Simulation summary

HSE predicts that an O vacancy with 2 La in place of 2 Hf beside it near the interface of monoclinic HfO2(001) on amorphous SiO2 (0.7 Å into the monoclinic HfO2 from interface 1) (remark: one site in one model; this method missed its lab check) has a +2/0 transition energy with respect to the valence-band top of monoclinic HfO$_{2}$ of 0.53 eV, a 0/-1 transition energy with respect to the valence-band top of monoclinic HfO$_{2}$ of 5.30 eV and a -1/-2 transition energy with respect to the valence-band top of monoclinic HfO$_{2}$ of 5.63 eV.